HSE06 gives TaCo4Si5 [P4/mmm] a density of states N(E) averaged over approximately EF ± 0.2 eV of 0.320 states/eV per atom.

rVV10 gives trigonal NbSnS₃Se [#156] (in the NbPtS₃Se lattice) a density of states N(E) averaged over approximately EF ± 0.2 eV of 0.374 states/eV per atom.

LAK predicts that monoclinic PbSi₄C₄Sn [#8] has a density of states N(E) averaged over approximately EF ± 0.2 eV of 0.130 states/eV per atom.

HSE06 predicts that Ni2Se [Cmcm] (+1% uniaxial strain along [001]) has a density of states N(E) averaged over approximately EF ± 0.2 eV of 0.513 states/eV per atom.